First-principles data

## monoclinic CaGeMn2N4 (No. 14)
r²SCAN results
heat of formation: -0.53 eV per atom

## orthorhombic BGaMn (No. 65)
r²SCAN results
heat of formation: -0.23 eV per atom

## triclinic Na3Nb4O24Sr5V4 (No. 1)
r²SCAN results
heat of formation: -2.94 eV per atom

## rhombohedral Ni3Te5Ti (No. 166)
r2SCAN+rVV10 results
heat of formation: -0.45 eV per atom

## monoclinic F4Ga2Te (No. 7)
r2SCAN+rVV10 results
heat of formation: -2.29 eV per atom

## triclinic BaCo4N2 (No. 2)
r²SCAN results
heat of formation: -0.19 eV per atom

## orthorhombic AgSiZr2 (No. 63)
r²SCAN results
heat of formation: -0.49 eV per atom

## triclinic MoO6PdRu (No. 1)
r²SCAN results
heat of formation: -1.39 eV per atom

## hexagonal Hf4NZr3 (No. 182)
r²SCAN results
heat of formation: -0.52 eV per atom

## orthorhombic OPb (No. 72)
r2SCAN+rVV10 results
heat of formation: -1.26 eV per atom
observed: OPb (litharge, P4/nmm): formation enthalpy -217.3 kJ/mol (298 K)

## orthorhombic Cd6O10Pr2 (No. 36)
r²SCAN results
heat of formation: -1.73 eV per atom

## RuNF2 (P21/c)
r2SCAN+rVV10 results
heat of formation: -1.16 eV per atom